Calculated properties

1. GeHF⁻ + Cl dissociation channel of isolated GeHFCl⁻: ωB97M-V//ωB97X-D3(BJ) (remark: not checked against measurements) ΔE of dissociation at 0 K 4.50 eV
2. amorphous In-Ga-Zn oxide (In:Ga:Zn = 1:1:4), O atom (bonded to 1 Ga and 3 Zn at 1.78 to 2.38 Å), defect-free, quenched sample 3: LAK on r2SCAN geometries (remark: such values missed their lab check; a learned potential made the glass) oxygen-17 quadrupolar coupling C_Q -4.31 MHz
3. alpha-quartz silica (No. 154), S atom occupying an O lattice site complexed with the O vacancy, total magnetic moment 1 μB for q = +1 and 0 μB for q = 0, metastable configuration at q = 0: HISS (remark: one charge is never the lowest (negative U)) mass-weighted atomic displacement between the relaxed +1 and 0 charge states 2.69 amu^½ Å, peak atomic displacement for the +1/0 charge-state pair 0.38 Å
4. gaseous Ni(NMe2)2, name: bis(dimethylamido)nickel: ωB97X-D3(BJ) (remark: a ground state's spin is unsure) zero-point energy 4.449 eV
5. V_O defect in amorphous In-Ga-Zn oxide, In/Ga/Zn = 3/2/1, EF = E_CBM, μ = ½E(O2): r²SCAN (remark: a learned potential made the glass; not checked against measurements) standard deviation across samples of the minimum formation energy over all sites, charge +2 0.24 eV, standard deviation across samples of the minimum formation energy over all sites, charge 0 0.35 eV
6. SnO2 (P42/mnm) doped on the O site at an atomic ratio F/(F + O) = 1.56% (8.6×10²⁰ cm⁻³), periodic neutral impurities, r2SCAN lattice of the undoped host, spin-orbit coupling neglected: r²SCAN (remark: not checked against measurements) folding-corrected band slope dE/dk at the Fermi surface relative to the undoped band's 1, retained spectral weight (unfolded band, Fermi surface) 98 %, proportion of the band's wavefunction weight on F sites at E = EF 0.5 %, host band weight on the substitution site before doping (at the Fermi surface) 0.7 %
7. gaseous ZrCpBr2, name: dibromo(cyclopentadienyl)zirconium: ωB97M-V//ωB97X-D3(BJ) (remark: not checked against measurements; a ground state's spin is unsure) electron affinity (adiabatic) 1.12 eV, VDE of the anion 1.28 eV
8. gaseous Ir(hfac)(CO)2, name: dicarbonyl(hexafluoroacetylacetonato)iridium: ωB97X-D3(BJ) stockholder (Hirshfeld) charge on Ir 0.10 e, Hirshfeld charge on the hexafluoroacetylacetonato ligand -0.19 e, Hirshfeld partial charge on each coordinated CO 0.04 e
9. amorphous Al2O3 with 7.2 OH per nm², intact adsorbed Mo(NMe2)4, coverage 0.90 per nm²: r2SCAN on r2SCAN+rVV10 geometries (remark: one small patch, and a learned potential made the glass; the surface is metastable, as it has a lower form; at best metastable, as a reacted form is lower) vacuum-level shift upon adsorption (vs. the adsorbate-free surface) -1.02 eV
10. reaction Ru(C2H5)Cp(CO)2(g) + 19/3 O3(g) → Ru(s) + 7 CO2(g) + 2 CO(g) + 5 H2O(g): rev-vdW-DF2 (remark: this method missed its lab check, putting depositions too far uphill) reaction energy without zero-point or thermal corrections -46.20 eV, Gibbs reaction energy at 200 °C, all gases at 1 bar each -50.46 eV, Gibbs reaction energy at 300 °C, all gases at 1 bar each -51.38 eV, Gibbs reaction energy at 400 °C, all gases at 1 bar each -52.29 eV
11. Al on Hf's site in a stack of amorphous HfO2 and amorphous SiO2 between TiN(001) electrodes with 1.7 more O per nm², 2.4 Å from the electrode's outer plane at interface 1 (with the amorphous HfO2), at a site bonded to 1 N + 6 O, 8.6×10¹³ per cm²: HSE (remark: one site in one model; only its sign was checked against measurements) change in the barrier to electrons at the gate electrode (positive when the effective work function goes up) 0.23 eV
12. surface reaction AlF2_ads → AlF_ads + F_ads on single-crystal Mo(321): harmonic transition-state theory on RPBE//rev-vdW-DF2 log₁₀ of the forward rate constant kf (s⁻¹) at 200 °C 11.2, log₁₀ of the forward rate constant kf (s⁻¹) at 300 °C 11.4, log₁₀ of the forward rate constant kf (s⁻¹) at 400 °C 11.6, log10 of the reverse rate coefficient in s⁻¹ per surface site at 300 °C, for unit coverages of the reacting species 8.2
13. an isolated pair of neutral Mg and Ge atoms, lowest electronic state found, head-on collision, by centre-of-mass energy: scalar-relativistic Hartree-Fock (remark: not checked against measurements) distance of closest approach at 1 eV 2.028 Å, distance of closest approach at 3 eV 1.842 Å, distance of closest approach at 10 eV 1.541 Å, distance of closest approach at 30 eV 1.203 Å, distance of closest approach at 100 eV 0.900 Å, distance of closest approach at 300 eV 0.682 Å
14. bare Si(100), with buckled dimers (p(2×2)), O atom (in C5MoO5; bonded to C; O-C 1.14 Å) of reacted Mo(CO)6 (split into C5MoO5 (on Si) and CO (on Si)), coverage 0.85 per nm²: r2SCAN ΔSCF on r2SCAN+rVV10 geometries (remark: its lab check passed, but had no case like this; other products may be lower; less sure, as electrons probably drifted into a level that the hole pulls down) O 1s core-electron binding energy (CEBE) from the adsorbate-free substrate's vacuum level on a scale anchored to one measured line 538.68 eV
15. clean (111) surface of copper, isopropoxodimethylaluminium adsorbed on a full inhibitor layer of acetylacetone (enol) (bound by Hacac → C5H7O2* + ½ H2; 2.7 per nm²), less one molecule per cell,, 1.48 nm² slab cell, gas phase at 10 Pa: transition-state theory on optB88-vdW//r2SCAN+rVV10 (remark: not checked against measurements; with estimated vibrations) log10 of the equilibrium site occupancy (fraction of sites) by the intact molecule at 250 °C, neglecting reactions 0.0
16. polar orthorhombic (Pca21) Hf0.5Zr0.5O2 with Ba on 3.12% of the cation sites and compensating vacancies on 1.56% of the O sites, stress-free, one quasi-random Zr16Hf15BaO63 cell: DFT-LDA mean strain-clamped static permittivity, electronic plus ionic 23.2, long-axis (a) static dielectric constant, strain-clamped 20.6, low-frequency dielectric constant along [010], clamped cell 24.6, ε33^S (static, polar axis c) 24.3